Calculated properties

Crystal	Symmetry	System	Method	Result
L21 NbNi2Al	-	(110) surface, film 6.3 angstroms in thickness	PBEsol	surface energy γ 2.20 J m-2
chalcopyrite copper gallium diselenide	-	(110) surface, film 8.0 angstroms in thickness	PBE	average distance from each atom to its closest neighbor 2.389 Å; slab thickness between the outermost nuclei 6.720 Å; closest atom–atom distance 2.339 Å
GeSiN2O	P21	(100) surface, 9.7 Å film	HSE06@PBE	VBM depth below vacuum 7.73 eV
FeCo3Ni4B4	Amm2, orthorhombic	-	PET-OMat-S (machine-learned potential)	ΔH_f -0.26 eV per atom